First-principles data

- Ca2Cu2Ga (space group Immm, #71): r²SCAN density ρ 4.49 g/cm^3, energy above the convex hull of competing phases -7 meV/atom, atomisation energy per atom 3.26 eV atom⁻¹, D(E_F) 0.42 per eV per atom